When the band of the symmetric N-C stretch of CH3 bonded to N (mixed with the rock of CH3 bonded to N; 2 modes per cell) at the reacting site before the step O-H* + O-Hf(C5H5)(NMe2)2* → (O)2Hf(C5H5)(NMe2)* + HNMe2 (earlier: HfCp(NMe2)3 binds at O-H and loses NMe2 as HNMe2) on amorphous SiO$_{2}$ with 4.1 OH/nm² (1.5 nm² cell) is calculated with DFT (PBEsol) (remark: one small patch, and a learned potential made the glass), the bond length averaged over the stretching bonds is 1.456 Å.
We ran rev-vdW-DF2 on the band of the C-C stretch of CH bonded to two C and Ru (mixed with the skeletal bend at Ru bonded to five C and three Si; the lower in wavenumber of 2 such; one mode per cell) at the reacting site after the step Si-H* + RuCp2 → Si-Ru(C5H5)* + CpH on Si(100)-(2×1) with the dangling bond of each dimer atom saturated by H (1.2 nm² cell) (remark: the product may have lower forms) and found that its bond length averaged over the stretching bonds is 1.436 Å.